DFT results

Crystal	Symmetry	observed	Theory	Result
SnHfO3	R-3, no. 148	-	r2SCAN+rVV10	crystal density 6.74 g/cc; decomposition energy (negative if stable) 149 meV atom⁻¹; crystal binding energy relative to isolated atoms 6.50 eV atom⁻¹
Be4ZnMg3Te8	P1, no. 1	-	r2SCAN+rVV10	crystal density 4.62 g/cc; decomposition energy (negative if stable) 36 meV atom⁻¹; crystal binding energy relative to isolated atoms 3.32 eV atom⁻¹
MgIrO4	P21/c	-	r2SCAN	crystal density 7.18 g/cc; decomposition energy (negative if stable) 53 meV atom⁻¹; crystal binding energy relative to isolated atoms 4.82 eV atom⁻¹; density of states at the Fermi energy 0.10 per eV per atom
Ta4GeC2Sb2	P63/mmc	-	r2SCAN	crystal density 11.38 g/cc; crystal binding energy relative to isolated atoms 6.65 eV atom⁻¹; density of states at the Fermi energy 0.335 per eV per atom
Bi5Ir3Mo12O48	R3	-	r2SCAN	crystal density 4.26 g/cc; decomposition energy (negative if stable) 37 meV atom⁻¹; crystal binding energy relative to isolated atoms 5.28 eV atom⁻¹
Ti4C3N	R-3m, no. 166	-	r2SCAN	crystal density 5.03 g/cc; decomposition energy (negative if stable) 6 meV atom⁻¹; crystal binding energy relative to isolated atoms 7.04 eV atom⁻¹; density of states at the Fermi energy 0.18 per eV per atom
Ti2GeO6	Pbcn, no. 60	-	r2SCAN	crystal density 4.95 g/cc; decomposition energy (negative if stable) 22 meV atom⁻¹; crystal binding energy relative to isolated atoms 6.17 eV atom⁻¹
SnHPO3	Cmce, no. 64	-	r2SCAN	crystal density 3.41 g/cc; decomposition energy (negative if stable) 20 meV atom⁻¹; crystal binding energy relative to isolated atoms 4.53 eV atom⁻¹
ThSiS4	I4_1/acd, no. 142	-	r2SCAN	crystal density 4.42 g/cc; decomposition energy (negative if stable) 11 meV atom⁻¹; crystal binding energy relative to isolated atoms 5.26 eV atom⁻¹
ScFe15CaGe7O32	P1, no. 1	-	r2SCAN+U	crystal density 5.23 g/cc
KSe4S5	P-1, no. 2	-	r2SCAN+rVV10	crystal density 2.95 g/cc; crystal binding energy relative to isolated atoms 2.90 eV atom⁻¹
CsZr2Ti4GaSi9Te2	P-4m2	-	r2SCAN+rVV10	crystal density 5.26 g/cc; decomposition energy (negative if stable) 47 meV atom⁻¹; crystal binding energy relative to isolated atoms 5.12 eV atom⁻¹; density of states at the Fermi energy 0.20 per eV per atom
SnZnF4	C2/c, no. 15	-	PBEsol	crystal density 5.44 g/cc; decomposition energy (negative if stable) 15 meV atom⁻¹
TiZr3Pb4O12	I4mm, no. 107	-	r2SCAN+rVV10	crystal density 7.95 g/cc; decomposition energy (negative if stable) 36 meV atom⁻¹; crystal binding energy relative to isolated atoms 6.18 eV atom⁻¹
simple cubic Sb	-	Sb (antimony, A7 (arsenic type), R-3m): density 6.7 g/cm³	r2SCAN+D4	crystal density 6.97 g/cc; density of states at the Fermi energy 0.461 per eV per atom
KYCdSeS2	R3m	-	r2SCAN+rVV10	crystal density 4.00 g/cc; decomposition energy (negative if stable) 27 meV atom⁻¹; crystal binding energy relative to isolated atoms 4.26 eV atom⁻¹
Nb20HfGdLi2O32	P1, no. 1	-	r2SCAN	crystal density 6.26 g/cc; decomposition energy (negative if stable) 129 meV atom⁻¹; crystal binding energy relative to isolated atoms 6.69 eV atom⁻¹
Tl11AgSr12Br24Cl12	Imm2	-	r2SCAN+rVV10	crystal density 4.84 g/cc; decomposition energy (negative if stable) 66 meV atom⁻¹; crystal binding energy relative to isolated atoms 3.66 eV atom⁻¹
LaBa4O5	I4, no. 79	-	r2SCAN	crystal density 6.29 g/cc; decomposition energy (negative if stable) 28 meV atom⁻¹; crystal binding energy relative to isolated atoms 5.46 eV atom⁻¹; density of states at the Fermi energy 0.21 per eV per atom
Li8Ag32IF39	P4	-	r2SCAN	crystal density 6.77 g/cc; decomposition energy (negative if stable) 33 meV atom⁻¹; crystal binding energy relative to isolated atoms 3.26 eV atom⁻¹
Ta8Ir8Sr15NaO48	R3, no. 146	-	r2SCAN	crystal density 8.41 g/cc; decomposition energy (negative if stable) 13 meV atom⁻¹; crystal binding energy relative to isolated atoms 6.20 eV atom⁻¹; density of states at the Fermi energy 0.24 per eV per atom
Ta6TlS4	P2_1/c, no. 14	-	r2SCAN	crystal density 10.19 g/cc; decomposition energy (negative if stable) 38 meV atom⁻¹; crystal binding energy relative to isolated atoms 6.37 eV atom⁻¹; density of states at the Fermi energy 0.38 per eV per atom
Al7Ga4Sc3	C2/m, no. 12	-	r2SCAN	crystal density 4.16 g/cc; decomposition energy (negative if stable) 45 meV atom⁻¹; crystal binding energy relative to isolated atoms 3.85 eV atom⁻¹; density of states at the Fermi energy 0.40 per eV per atom
Cu31YCa16O64	P1, no. 1	-	r2SCAN+U	crystal density 5.01 g/cc; decomposition energy (negative if stable) 14 meV atom⁻¹
V3Mn2Li4Sb3O16	Cm, no. 8	-	r2SCAN+U	crystal density 4.78 g/cc; decomposition energy (negative if stable) 67 meV atom⁻¹
Bi2HgO4	P21/c	-	r2SCAN+rVV10	crystal density 9.38 g/cc; decomposition energy (negative if stable) 37 meV atom⁻¹; crystal binding energy relative to isolated atoms 3.51 eV atom⁻¹
BiRe2O6	C2/c	-	r2SCAN	crystal density 10.27 g/cc; decomposition energy (negative if stable) -22 meV atom⁻¹; density of states at the Fermi energy 0.25 per eV per atom
BiAs3O6	P4_332, no. 212	-	r2SCAN+rVV10	crystal density 5.44 g/cc; decomposition energy (negative if stable) 29 meV atom⁻¹; crystal binding energy relative to isolated atoms 4.20 eV atom⁻¹
Ge3N4	P63/m	Ge3N4 (phase not stated): density 5.25 g/cm³ (300 K)	r2SCAN	crystal density 5.08 g/cc; decomposition energy (negative if stable) 50 meV atom⁻¹; crystal binding energy relative to isolated atoms 4.51 eV atom⁻¹
Ba3NTe	Pm-3m, no. 221	-	r2SCAN	crystal density 5.58 g/cc; decomposition energy (negative if stable) 144 meV atom⁻¹; crystal binding energy relative to isolated atoms 3.70 eV atom⁻¹; density of states at the Fermi energy 0.48 per eV per atom
Mn5KGe3	P4/nmm, no. 129	-	r2SCAN	crystal density 5.19 g/cc; decomposition energy (negative if stable) 82 meV atom⁻¹; crystal binding energy relative to isolated atoms 3.29 eV atom⁻¹; density of states at the Fermi energy 0.41 per eV per atom
InBiCs2S4	P2/c, no. 13	-	r2SCAN+rVV10	crystal density 5.24 g/cc; decomposition energy (negative if stable) 58 meV atom⁻¹; crystal binding energy relative to isolated atoms 3.40 eV atom⁻¹